Ba$_{2}$LaFe$_{3}$O$_{9}$ (10$\bar{1}$1) in P$\bar{3}$m1, FeO$_{2}$-terminated, with LaO, FeO$_{2}$ and BaO beneath
functional: DFT (r2SCAN)
vacuum work function: 4.35 eV

filled skutterudite LaPt$_{4}$Ge$_{12}$ (110), terminated by half a plane of Ge, with 2 Ge beneath
functional: DFT (r2SCAN)
vacuum work function: 4.55 eV

CaYAu2Ga4 in Amm2, (011) surface, ending in half a plane of Ca over Au
functional: DFT (r2SCAN)
vacuum work function: 3.60 eV

RhP3 in Im-3, (100) surface, ending in P over Rh
functional: DFT (r2SCAN)
vacuum work function: 4.96 eV

SrAg$_{2}$InGe (001) in Imm2, Ag-terminated, with In beneath
functional: DFT (r2SCAN)
vacuum work function: 3.78 eV

Pt$_{5}$AgSi (100) in P4/mmm, terminated by half a plane of Pt$_{2}$Ag, with Pt$_{3}$Si beneath
functional: DFT (r2SCAN)
vacuum work function: 4.70 eV

cubic Laves phase LaPt$_{2}$ (100), terminated by half a plane of La, with 2 Pt beneath
functional: DFT (r2SCAN)
vacuum work function: 2.91 eV

TbOsGa3 in Pm-3m, (110) surface, ending in TbOsGa5 over 2 Ga
functional: DFT (r2SCAN)
vacuum work function: 4.58 eV

NbPtSi (001) in Pnma, Nb-terminated, with Si beneath
functional: DFT (r2SCAN)
vacuum work function: 4.51 eV

HfTi$_{3}$N (001) in Pmn2$_{1}$, HfTi$_{3}$-terminated, with N beneath
functional: DFT (r2SCAN)
vacuum work function: 4.54 eV

C15 ZrFe2 in Fd-3m, (100) surface, ending in Zr over 2 Fe
functional: DFT (r2SCAN)
vacuum work function: 3.26 eV

SrPtIn$_{2}$ (001) in Cmcm, In-terminated, with SrPt beneath
functional: DFT (r2SCAN)
vacuum work function: 3.98 eV